First-principles data

| Crystal | Case | Theory | Remark | Result |
|---|---|---|---|---|
| monoclinic HfO2 | vacancy–La complex (V_O–La_Hf), oxygen site having 3 hafnium neighbours, mean distance 2.08 Å, excess of spin-up over spin-down worth 1 μB at charge +2 and 0 μB at charge +1 | DD-r²SCAN | from an extrapolated curve; such values missed their lab check | E(q = +2, R_eq of q = +1) − E(q = +2, R_eq of q = +2) 1.09 eV; Huang–Rhys factor on the q = +2 potential energy surface, starting from the q = +1 structure 36 |
| I adatom on Si-precovered tetragonal MoSi2(112) (Si termination plus 7.3 Si adatoms/nm²) | in-plane cell area 1.24 nm² | RPBE//rev-vdW-DF2 | the same calculation in rev-vdW-DF2 missed its lab check on clean surfaces; the surface itself rearranges; the layer rearranges into a lower form than its reference; the search may have missed a lower arrangement of the layer | ΔE_ads (negative for stable adsorption) -2.10 eV; adsorption energy difference from the bare surface (positive if weaker) 0.22 eV |
| gaseous RhF2(OH) | name: difluoro(hydroxo)rhodium | binary-encounter-Bethe (BEB) theory on Hartree-Fock orbitals with an ωB97M-V threshold | not checked against measurements; Hartree-Fock's electronic state may differ from DFT's | σ_ion (total, electron impact, 12 eV) 0.0249 Å²; σ_ion (total, electron impact, 15 eV) 0.180 Å²; σ_ion (total, electron impact, 20 eV) 1.20 Å²; σ_ion (total, electron impact, 30 eV) 3.62 Å²; σ_ion (total, electron impact, 50 eV) 6.15 Å²; σ_ion (total, electron impact, 70 eV) 7.19 Å² |
| amorphous Al2O3 with 7.2 OH/nm² | reaction MoF6 → MoF5* + F* at a full inhibitor layer of ethanol (bound by EtOH + OH* → C2H5O* + H2O; 5.4 per nm²), less one molecule per cell,, 1.11 nm² supercell, gas pressure 10 Pa | transition-state theory on HSE06-D3(BJ)//r²SCAN+rVV10 | not checked against measurements; one patch of a glass that a learned potential made; other bonds change too; the product can fall back, so it assumes a further step that takes 1 s; the slab has a lower form; with estimated vibrations | base-10 logarithm of the per-site net rate in s⁻¹ at 250 °C, assuming no competing reactions -10.2; base-10 logarithm of the per-site net rate in s⁻¹ at 400 °C, assuming no competing reactions -8.2; base-10 logarithm of the per-site net rate in s⁻¹ at 550 °C, assuming no competing reactions -8.0 |
| La-doped wurtzite AlN with La on 8.33% of cation sites | (0001) film, ε_xx = ε_yy = 0%, single SQS cell (Al44La4N48) | r²SCAN+rVV10 | this method missed its lab check | k_t^2 6.3 % |
| Si | Co at an interstitial site (Co_i), charge +1, spin 1, about Td symmetry, nucleus: Si with 4 Si at 2.35 to 2.39 Å and 1 Co at 2.43 Å, 2.43 Å from the atom with the most spin, mean of 4 alike | HSE06 | - | atomic spin population (Voronoi partitioning) 0.033 electrons; s-projected spin magnetization within the atom's PAW sphere 0.002 electrons; local p-channel spin population (PAW-sphere projection) 0.019 electrons; atomic d spin population ρ_d (PAW sphere) -0.003 electrons |
| a-In-Ga-O (cation ratio In:Ga = 1:1) | O atom (neighbours Ga at 1.92 Å (which has 4 O), In at 2.12 Å (5 O), In at 2.15 Å (5 O); 2.53 Å from the defect) at an O vacancy (charge 0; the missing O was bonded to 3 Ga; nearest metals Ga at 1.5 Å, Ga at 1.7 Å, Ga at 2.5 Å, In at 3.0 Å and Ga at 3.3 Å) | r2SCAN | not checked against measurements; a learned potential made the glass; with the core hole its sign may differ | initial-state ΔBE(O 1s) vs. the O mean in the defect-free film -0.07 eV; initial-state O 1s core-level binding energy shift relative to the same atom in the defect-free structure 0.54 eV |
| individual W atom on the (111) surface of Rh | - | transition-state theory on r²SCAN+rVV10 with PBEsol's prefactor | this method missed its lab check on barriers; the slab's magnetism may be an artefact | adatom hop rate per path along the easy diffusion direction at 25 °C 42000 s⁻¹; adatom hop rate per path along the easy diffusion direction at 100 °C 1.6e+06 s⁻¹; adatom hop rate per path along the easy diffusion direction at 250 °C 9.7e+07 s⁻¹; adatom hop rate per path along the easy diffusion direction at 400 °C 9.6e+08 s⁻¹ |